Formula	Case	Functional	Result
α-cristobalite SiO2(101) with 4.9 single silanols per nm²	C atom (in a molecule with no bond to the surface; bonded to 2 H, N and C; one of 2 alike) of intact adsorbed SiH3(NEt2), coverage 0.61 per nm²	r²SCAN on r²SCAN+rVV10 geometries	Bader charge of C (ground state) 0.37 e; Bader charge of C (with the core hole, counting its charge) -0.73 e; adsorbate's gain of Bader electrons with the core hole (which overstates the charge transfer) 0.07; range of the initial-state C 1s shifts over the like atoms (highest less lowest) 0.28 eV
monoclinic HfO$_2$	Pb at the Hf position, charge +1, spin 1/2, about C1 symmetry, nucleus: O with 3 Hf at 2.05 to 2.13 Å, 2.66 Å from the atom with the most spin	r²SCAN on HSE06 geometries	net spin on the atom (in its Voronoi cell) 0.061 electrons